Relaxed structures from a DFT study of an O vacancy near the interface of amorphous Al2O3 on amorphous SiO2

They can include metastable forms and reference structures, such as a clean host or a free molecule. Learned potentials proposed many of the starting structures, and made any amorphous part.

A periodic cell (Al52O147Si35), relaxed in HSE06:
234
Lattice="11 0 0 0 11 0 0 0 24.3453" pbc="T T T"
Al 5.393 0.924 0.161
Al 2.514 2.771 0.16
Si 7.046 7.375 0.235
Al 2.188 8.711 0.19
O 3.046 6.06 0.329
O 0.99 1.931 0.357
Si 8.86 5.15 0.402
O 4.004 8.915 0.423
O 4.113 2.068 0.567
Al 5.973 4.745 0.588
Al 10.553 2.868 0.844
Al 0.324 0.328 0.926
O 1.724 10.177 1.022
O 7.637 4.33 1.148
Al 9.784 7.726 1.148
O 6.03 6.481 1.182
O 8.033 8.273 1.206
O 9.65 1.438 1.262
O 9.533 6.022 1.627
O 1.828 7.882 1.722
O 5.316 0.113 1.756
O 2.622 3.571 1.786
Al 2.413 6.261 1.933
O 5.428 4.083 2.111
Al 4.37 9.637 2.119
Al 4.175 2.892 2.202
O 10.905 3.56 2.418
O 10.402 8.551 2.495
Al 8.593 1.256 2.627
Al 1.072 9.296 2.602
O 5.75 8.499 2.736
O 0.303 10.947 2.726
Al 7.457 9.105 2.769
O 7.6 10.825 2.804
Al 5.426 6.721 2.891
Al 7.147 4.111 3
Al 10.334 5.171 2.994
O 1.224 5.495 2.991
O 7.146 2.273 3.054
Al 1.535 3.662 3.205
O 3.706 6.458 3.2
Al 5.997 0.881 3.278
O 4.46 1.961 3.658
O 8.758 4.434 3.702
O 1.665 2.01 3.948
O 6.381 5.646 3.931
Al 0.267 0.98 4.104
O 9.533 1.424 4.097
O 8.33 8.363 4.06
O 10.164 6.32 4.3
Al 10.196 8.052 4.276
O 2.813 4.066 4.423
O 0.979 8.673 4.352
Al 3.88 10.362 4.557
O 5.629 10.844 4.69
Al 3.026 5.763 4.763
Al 3.178 2.349 5.011
Al 9.114 5.246 5.338
O 10.886 3.215 5.495
O 3.56 8.874 5.525
O 3.014 0.546 5.589
Al 9.36 2.378 5.551
O 0.244 10.946 5.572
O 4.393 5.732 5.823
Al 6.203 5.982 5.768
Al 7.894 8.248 5.791
Al 1.863 8.406 5.829
O 7.997 6.433 6.041
O 1.983 6.66 6.048
O 8.376 3.716 6.103
O 6.084 7.784 6.076
O 9.862 8.379 6.133
O 8.003 10.05 6.122
Al 6.547 0.065 6.237
Al 9.716 10.424 6.496
Al 1.642 0.168 6.627
O 6.604 1.717 6.573
O 3.536 2.979 6.704
O 10.321 5.493 6.685
Al 4.718 8.607 6.819
O 9.443 1.225 6.854
O 6.088 4.64 7.028
Al 10.985 3.938 7.052
Al 7.098 3.219 7.176
Al 4.328 4.578 7.277
O 1.722 9.503 7.311
O 5.628 10.03 7.257
Al 9.822 6.904 7.608
O 1.296 1.468 7.739
O 1.56 4.274 7.673
Al 1.842 5.999 7.76
O 10.165 10.456 8.225
Al 2.517 2.839 8.265
O 3.518 5.896 8.324
Al 10.528 1.311 8.371
O 10.149 3.124 8.404
O 0.466 6.954 8.45
O 8.771 8.121 8.497
O 4.015 8.758 8.473
O 8.742 5.702 8.746
O 7.352 3.328 8.968
O 4.248 3.647 8.986
Al 2.444 9.37 8.989
Al 5.72 9.592 8.987
Al 8.948 9.703 9.241
O 7.332 10.373 9.326
Al 8.985 4.054 9.358
Al 7.763 7.002 9.409
O 6.234 7.908 9.614
O 5.065 0.095 9.717
Al 5.824 3.656 9.861
O 1.936 2.728 9.954
O 2.434 10.844 9.953
Al 3.702 5.341 10.122
O 10.84 1.025 10.196
O 1.762 5.443 10.215
Al 0.69 6.862 10.233
O 1.906 8.199 10.283
O 5.615 5.295 10.401
Al 6.672 0.622 10.52
Al 1.592 1.229 10.816
O 8.295 1.213 10.911
O 9.768 4.153 10.905
O 9.519 9.86 10.854
O 5.922 2.399 11.115
O 7.793 6.742 11.137
O 4.011 6.872 11.104
Al 4.025 10.811 11.102
Si 9.65 0.407 11.215
Al 5.865 6.963 11.216
O 10.327 7.241 11.18
Al 1.537 3.947 11.303
Si 2.931 7.97 11.607
O 3.341 4.142 11.695
O 3.679 9.312 11.874
O 5.807 10.903 11.943
O 3.088 0.966 12.058
O 0.947 2.344 12.202
Si 9.065 7.064 12.151
O 7.595 3.966 12.261
Si 9.175 4.278 12.404
Si 6.441 2.943 12.614
O 0.921 4.919 12.643
O 10.173 0.617 12.725
O 2 7.35 12.75
O 6.019 7.745 12.785
O 9.269 5.742 13.051
O 8.579 8.221 13.166
Si 10.789 1.995 13.322
Si 3.718 4.014 13.289
O 9.741 3.186 13.417
O 5.32 3.844 13.351
Si 6.09 0.224 13.503
O 6.859 1.665 13.515
Si 1.666 5.969 13.575
Si 3.239 1.091 13.693
Si 7.076 8.389 13.807
O 3.119 2.674 13.998
O 3.1 5.305 14.05
O 6.891 9.995 14.118
O 4.649 0.483 14.182
O 2.125 0.191 14.421
O 0.727 6.417 14.786
O 0.158 1.721 14.86
O 6.989 7.716 15.275
Si 1.076 0.614 15.582
Si 0.027 6.514 16.217
O 0.267 10.364 16.156
O 9.845 5.428 16.444
O 10.383 7.982 16.443
O 1.883 1.296 16.776
Si 6.87 7.826 16.877
O 1.175 6.256 17.31
O 5.432 7.252 17.346
Si 10.707 9.331 17.264
O 7.099 9.403 17.321
O 7.844 6.725 17.546
O 8.18 1.172 17.57
O 1.731 3.709 17.672
Si 8.871 5.507 17.744
O 8.213 4.006 17.907
O 3.212 8.247 17.969
O 9.456 9.964 18.04
Si 1.893 2.179 18.104
Si 7.978 10.584 18.068
Si 1.878 5.194 18.278
O 3.439 5.63 18.33
Si 4.232 7.054 18.372
O 0.726 8.971 18.448
Si 8.016 2.514 18.538
O 3.31 1.955 18.849
O 9.76 6.025 19.004
Si 2.208 8.932 19.02
O 6.512 2.287 19.131
O 0.763 1.637 19.154
O 2.66 10.439 19.26
O 7.301 10.8 19.539
O 1.107 5.165 19.711
O 9.039 2.432 19.817
Si 3.337 0.731 19.909
O 4.688 7.21 19.937
Si 6.325 0.984 20.096
O 4.849 0.377 20.198
Si 10.678 5.686 20.295
O 2.3 8.051 20.38
Si 0.8 1.362 20.768
O 9.701 4.676 21.096
Si 3.611 7.455 21.134
O 2.373 1.148 21.166
Si 9.605 3.094 21.196
O 10.899 0.133 21.27
O 0.049 6.768 21.403
O 0.133 2.636 21.484
O 6.581 1.484 21.586
O 3.348 6.134 22.006
O 9.954 8.926 22.023
O 4.188 8.608 22.109
O 8.678 2.686 22.449
O 8.502 0.073 22.536
Si 9.999 10.47 22.456
Si 0.024 7.847 22.587
Si 7.683 1.446 22.742
O 1.499 8.365 23.01
O 2.581 3.904 23.242
Si 3.489 5.223 23.341
O 5.103 10.739 23.311
Si 4.918 9.183 23.384
O 5.054 4.785 23.528
O 6.296 8.34 23.589
O 7.946 6.213 23.873
O 10.596 10.536 23.929
O 10.416 7.32 23.988
O 6.929 1.637 24.155
O 9.958 4.165 24.209

A periodic cell (Al52O147Si35, charge -1, net moment 1 μB), relaxed in HSE06:
234
Lattice="11 0 0 0 11 0 0 0 24.3453" pbc="T T T"
Al 5.377 1.087 0.033
Al 2.457 2.93 0.116
Al 2.337 8.767 0.137
O 0.968 2.014 0.323
O 2.952 6.267 0.317
Si 7.068 7.432 0.283
O 4.058 2.205 0.396
Si 8.834 5.178 0.428
O 4.135 8.897 0.372
Al 5.945 4.819 0.587
O 2.371 10.505 0.743
Al 0.782 0.313 0.818
Al 10.455 2.845 0.851
O 7.598 4.366 1.144
O 9.426 1.534 1.196
O 6.012 6.539 1.187
Al 9.799 7.764 1.246
O 8.053 8.313 1.266
O 5.227 0.351 1.639
O 9.496 6.048 1.655
O 1.86 8.132 1.731
O 2.606 3.6 1.773
Al 3.866 10.177 1.82
Al 2.356 6.431 1.954
Al 4.159 2.883 2.12
O 5.396 4.08 2.061
O 10.876 3.548 2.408
O 0.448 10.88 2.507
Al 8.491 1.256 2.595
O 10.444 8.504 2.632
O 7.494 10.821 2.808
O 1.153 5.551 2.873
Al 5.399 6.76 2.936
Al 7.392 9.088 2.861
Al 7.083 4.091 3.001
Al 10.282 5.141 2.984
O 5.817 8.419 2.979
Al 1.117 9.224 2.984
O 7.069 2.263 3.108
Al 1.497 3.694 3.166
O 3.648 6.468 3.222
Al 5.894 0.857 3.264
O 4.386 2.018 3.623
O 8.71 4.377 3.684
O 1.61 2.005 3.881
O 6.312 5.575 3.934
Al 0.294 0.871 3.955
O 9.568 1.355 4
O 8.344 8.35 4.113
O 10.135 6.213 4.343
Al 10.111 7.933 4.368
Al 3.716 10.301 4.389
O 2.685 4.083 4.451
O 0.834 8.434 4.57
O 5.506 10.855 4.687
Al 3.02 5.749 4.791
Al 3.121 2.336 4.968
Al 9.081 5.159 5.348
Al 9.376 2.347 5.443
O 10.839 3.278 5.447
O 2.979 0.552 5.548
O 3.545 8.835 5.499
O 0.192 10.88 5.48
O 4.388 5.662 5.83
Al 6.184 5.923 5.768
Al 7.836 8.201 5.817
Al 1.889 8.349 5.914
O 7.951 6.36 6.01
O 8.343 3.627 6.073
O 2.013 6.605 6.125
O 7.94 10.035 6.102
Al 6.458 0.042 6.19
O 6.064 7.72 6.157
O 9.746 8.293 6.225
Al 1.602 0.14 6.537
Al 9.649 10.416 6.456
O 6.537 1.661 6.646
O 3.494 2.96 6.689
O 10.255 5.459 6.734
O 9.453 1.215 6.775
Al 4.7 8.61 6.792
Al 10.945 3.914 7.038
O 6.08 4.587 7.054
Al 7.086 3.159 7.173
Al 4.319 4.524 7.277
O 1.696 9.506 7.32
O 5.615 10.004 7.27
Al 9.789 6.899 7.612
O 1.258 1.421 7.696
O 1.512 4.229 7.692
Al 1.826 5.943 7.805
Al 2.479 2.792 8.228
O 10.095 10.451 8.195
Al 10.498 1.282 8.324
O 3.509 5.837 8.346
O 10.118 3.082 8.393
O 0.445 6.933 8.457
O 3.986 8.732 8.461
O 8.75 8.083 8.562
O 8.691 5.666 8.764
O 7.348 3.276 8.975
O 4.241 3.596 8.99
Al 2.427 9.364 8.976
Al 5.695 9.557 8.984
Al 8.921 9.678 9.243
Al 8.967 4.022 9.348
Al 7.722 6.962 9.423
O 7.305 10.332 9.356
O 6.198 7.877 9.64
O 5.043 0.064 9.721
Al 5.817 3.622 9.84
O 1.916 2.702 9.932
O 2.415 10.822 9.965
Al 3.7 5.296 10.117
O 10.82 1.004 10.175
O 1.738 5.426 10.21
Al 0.67 6.851 10.227
O 1.893 8.183 10.277
O 5.606 5.257 10.412
Al 6.652 0.593 10.514
Al 1.568 1.209 10.792
O 9.522 9.839 10.848
O 8.275 1.182 10.925
O 9.761 4.129 10.899
O 5.909 2.374 11.111
O 3.992 6.834 11.112
Al 4.003 10.786 11.098
Si 9.641 0.387 11.202
O 7.772 6.713 11.155
Al 5.843 6.933 11.225
O 10.322 7.219 11.197
Al 1.514 3.927 11.279
Si 2.918 7.947 11.593
O 3.32 4.113 11.683
O 3.669 9.285 11.874
O 5.79 10.884 11.947
O 3.083 0.952 12.055
O 0.935 2.327 12.182
Si 9.051 7.041 12.151
O 7.583 3.949 12.257
Si 9.162 4.26 12.393
Si 6.428 2.923 12.6
O 0.913 4.89 12.641
O 10.171 0.598 12.715
O 1.984 7.333 12.74
O 6.003 7.724 12.795
O 9.258 5.719 13.054
O 8.571 8.206 13.161
Si 10.78 1.982 13.301
O 5.306 3.825 13.339
Si 3.705 3.996 13.273
O 9.725 3.166 13.406
Si 6.082 0.211 13.499
O 6.848 1.653 13.515
Si 1.659 5.951 13.558
Si 3.24 1.08 13.682
Si 7.07 8.375 13.797
O 3.109 2.661 13.995
O 3.094 5.29 14.035
O 6.882 9.98 14.117
O 4.645 0.473 14.189
O 2.127 0.183 14.418
O 0.161 1.731 14.842
O 0.731 6.408 14.776
O 7.006 7.7 15.267
Si 1.093 0.646 15.572
Si 0.056 6.538 16.212
O 0.288 10.409 16.171
O 10.433 8.015 16.438
O 9.868 5.466 16.46
O 1.914 1.36 16.74
Si 6.89 7.847 16.862
O 1.21 6.288 17.299
O 5.453 7.276 17.332
O 7.124 9.434 17.267
Si 10.74 9.362 17.265
O 8.22 1.203 17.553
O 7.868 6.767 17.561
O 1.7 3.746 17.709
Si 8.904 5.558 17.765
O 8.25 4.052 17.921
O 3.215 8.244 17.935
O 9.473 9.975 18.028
Si 8.002 10.607 18.028
Si 1.91 2.208 18.09
Si 1.898 5.236 18.287
O 3.469 5.638 18.312
Si 4.25 7.07 18.355
Si 8.074 2.547 18.531
O 0.762 9.038 18.455
O 3.335 2.02 18.83
O 9.798 6.099 19.013
Si 2.26 8.992 18.989
O 0.797 1.601 19.122
O 6.579 2.315 19.14
O 2.776 10.492 19.147
O 7.316 10.795 19.489
O 1.149 5.269 19.728
O 9.121 2.464 19.784
Si 3.388 0.778 19.871
O 4.706 7.249 19.91
Si 6.395 0.998 20.087
O 4.895 0.468 20.211
Si 10.712 5.766 20.317
O 2.353 8.174 20.38
Si 0.838 1.382 20.746
O 2.408 1.139 21.129
O 9.74 4.721 21.07
Si 3.662 7.558 21.126
Si 9.683 3.139 21.162
O 10.911 0.201 21.301
O 0.226 2.707 21.412
O 0.054 6.827 21.453
O 6.757 1.418 21.563
O 3.343 6.259 21.999
O 4.309 8.694 22.06
O 9.997 8.989 22.096
O 8.777 2.72 22.414
Si 10.111 10.52 22.552
Si 0.056 7.894 22.659
O 8.641 0.142 22.78
Si 7.782 1.506 22.786
O 1.549 8.413 23.01
O 2.466 4.105 23.24
O 5.196 10.797 23.271
Si 3.424 5.386 23.363
Si 5.034 9.237 23.371
O 4.968 4.905 23.56
O 6.41 8.395 23.561
O 7.959 6.267 23.896
O 10.885 10.531 23.948
O 6.899 1.836 24.081
O 10.473 7.407 24.078
O 9.938 4.204 24.229

A periodic cell (Al52O147Si35, charge -2), relaxed in HSE06:
234
Lattice="11 0 0 0 11 0 0 0 24.3453" pbc="T T T"
Al 2.378 2.977 0.051
O 0.904 2.009 0.244
Al 2.43 8.68 0.19
O 2.943 6.514 0.325
Si 7.054 7.379 0.304
O 4.223 8.982 0.382
Si 8.808 5.151 0.452
Al 5.896 4.762 0.587
O 2.412 10.515 0.689
Al 0.828 0.292 0.759
Al 10.398 2.791 0.851
O 9.277 1.554 1.179
O 7.565 4.356 1.161
O 5.986 6.49 1.202
Al 9.793 7.765 1.285
O 8.022 8.273 1.289
O 5.066 0.894 1.592
O 9.499 6.032 1.651
O 2.643 3.347 1.777
O 1.892 8.204 1.817
Al 3.891 10.339 1.784
Al 4.218 2.594 2.008
O 5.369 3.912 1.991
Al 2.334 6.505 2.002
O 10.882 3.468 2.402
O 0.423 10.902 2.432
Al 8.42 1.206 2.608
O 1.154 5.477 2.745
O 10.452 8.518 2.651
O 7.347 10.793 2.72
Al 7.347 9.056 2.881
Al 7.049 4.017 3.004
Al 10.29 5.075 2.953
Al 5.385 6.69 2.957
Al 1.526 3.624 3.131
O 5.826 8.319 3.075
Al 1.183 9.291 3.112
O 7.053 2.215 3.224
O 3.631 6.426 3.243
Al 5.803 0.857 3.337
O 8.702 4.324 3.648
O 4.364 2.049 3.711
Al 0.292 0.811 3.93
O 6.264 5.468 3.926
O 9.543 1.281 3.987
O 1.576 1.977 3.952
O 8.348 8.352 4.113
O 10.148 6.152 4.309
Al 10.097 7.879 4.351
Al 3.591 10.3 4.366
O 2.603 4.082 4.488
O 0.793 8.315 4.593
O 5.483 10.838 4.746
Al 3.025 5.719 4.82
Al 3.108 2.341 5
Al 9.093 5.098 5.314
Al 9.333 2.322 5.4
O 10.751 3.32 5.424
O 3.604 8.799 5.509
O 0.144 10.851 5.49
O 3.013 0.587 5.628
O 4.399 5.613 5.844
Al 6.191 5.869 5.772
Al 7.827 8.165 5.809
O 7.944 6.307 5.928
Al 1.929 8.371 5.859
O 8.287 3.59 6.046
O 2.039 6.61 6.126
O 7.922 10.017 6.097
Al 6.434 0.025 6.22
O 6.085 7.66 6.227
O 9.703 8.244 6.242
Al 9.617 10.412 6.449
Al 1.589 0.123 6.505
O 3.479 2.983 6.733
O 10.224 5.455 6.739
O 9.425 1.217 6.763
O 6.504 1.62 6.765
Al 4.724 8.586 6.812
Al 10.908 3.91 7.027
O 6.085 4.575 7.108
Al 7.077 3.134 7.198
Al 4.323 4.517 7.312
O 1.701 9.495 7.312
O 5.649 9.959 7.312
Al 9.791 6.904 7.606
O 1.222 1.411 7.682
O 1.468 4.231 7.697
Al 1.817 5.943 7.773
Al 2.424 2.784 8.208
O 10.065 10.452 8.195
Al 10.471 1.274 8.302
O 10.099 3.074 8.393
O 3.487 5.832 8.356
O 0.442 6.914 8.463
O 3.993 8.722 8.492
O 8.766 8.067 8.604
O 8.673 5.653 8.77
O 7.356 3.259 9.007
O 4.25 3.624 9.04
Al 2.426 9.356 8.958
Al 5.695 9.538 9.014
Al 8.921 9.667 9.26
Al 8.963 4.019 9.353
Al 7.722 6.95 9.438
O 7.305 10.308 9.405
O 5.045 0.06 9.734
O 6.201 7.862 9.672
O 1.914 2.699 9.928
Al 5.83 3.622 9.862
O 2.407 10.809 9.969
Al 3.706 5.277 10.113
O 10.81 1.003 10.173
O 1.74 5.416 10.248
Al 0.674 6.839 10.224
O 1.893 8.175 10.277
Al 6.651 0.585 10.528
O 5.626 5.252 10.45
Al 1.559 1.202 10.773
O 9.749 4.129 10.91
O 9.539 9.832 10.862
O 8.272 1.171 10.958
O 5.913 2.369 11.137
O 3.996 6.82 11.118
Al 3.991 10.774 11.092
Si 9.645 0.381 11.209
O 7.787 6.709 11.175
Al 5.846 6.92 11.242
O 10.344 7.21 11.224
Al 1.525 3.92 11.291
Si 2.92 7.935 11.584
O 3.326 4.095 11.704
O 3.669 9.274 11.879
O 5.79 10.872 11.961
O 3.09 0.95 12.052
O 0.94 2.321 12.176
Si 9.065 7.035 12.164
O 7.579 3.949 12.297
Si 9.159 4.259 12.404
Si 6.43 2.912 12.623
O 10.184 0.593 12.723
O 0.926 4.866 12.676
O 1.999 7.322 12.745
O 6.008 7.708 12.816
O 9.268 5.714 13.074
O 8.581 8.199 13.181
Si 10.787 1.983 13.296
Si 3.708 3.983 13.289
O 9.726 3.159 13.41
O 5.307 3.806 13.373
Si 6.081 0.199 13.508
O 6.848 1.641 13.539
Si 1.676 5.945 13.565
Si 3.245 1.069 13.675
Si 7.077 8.366 13.809
O 3.106 2.646 14.007
O 3.107 5.281 14.055
O 6.881 9.969 14.134
O 4.643 0.461 14.199
O 2.123 0.169 14.4
O 0.181 1.754 14.838
O 0.76 6.427 14.787
O 7.013 7.694 15.284
Si 1.118 0.671 15.559
Si 0.098 6.566 16.224
O 0.297 10.463 16.192
O 9.898 5.51 16.472
O 10.494 8.049 16.457
O 1.98 1.403 16.69
Si 6.908 7.863 16.877
O 1.246 6.294 17.31
Si 10.768 9.405 17.281
O 7.136 9.457 17.256
O 5.482 7.277 17.368
O 8.259 1.224 17.525
O 7.908 6.811 17.586
O 1.667 3.752 17.742
Si 8.941 5.595 17.78
O 8.275 4.09 17.893
O 3.2 8.185 17.918
O 9.48 9.984 18.036
Si 8.018 10.633 18.011
Si 1.918 2.207 18.066
Si 1.919 5.241 18.308
O 3.503 5.608 18.325
Si 4.264 7.052 18.372
Si 8.106 2.58 18.491
O 0.802 9.122 18.47
O 3.331 2.061 18.841
O 0.807 1.505 19.036
O 9.831 6.115 19.038
Si 2.314 9.028 18.956
O 2.94 10.497 18.995
O 6.596 2.352 19.064
O 7.309 10.835 19.458
O 9.154 2.506 19.739
Si 3.416 0.777 19.828
O 1.189 5.319 19.751
O 4.697 7.277 19.924
Si 6.419 1.063 20.051
O 4.919 0.556 20.247
Si 10.748 5.795 20.352
O 2.387 8.299 20.392
Si 0.827 1.335 20.67
O 2.377 1.009 21.062
Si 9.77 3.139 21.119
O 9.787 4.726 21.087
Si 3.674 7.648 21.148
O 10.8 0.261 21.251
O 0.337 2.743 21.261
O 6.842 1.541 21.485
O 0.09 6.848 21.49
O 3.321 6.36 22.018
O 4.354 8.785 22.056
O 10.026 9.005 22.061
O 8.958 2.627 22.39
Si 10.065 10.536 22.527
Si 7.827 1.534 22.749
Si 0.078 7.936 22.694
O 8.566 0.099 22.764
O 1.567 8.449 23.059
O 5.409 10.806 23.305
O 2.282 4.34 23.371
Si 3.356 5.524 23.411
Si 5.118 9.264 23.381
O 6.427 8.321 23.539
O 4.875 4.984 23.595
O 7.95 6.232 23.902
O 10.861 10.585 23.896
O 6.897 2 23.962
O 10.454 7.466 24.095
Al 5.354 1.266 24.189
O 9.9 4.173 24.243
O 3.97 2.292 24.313
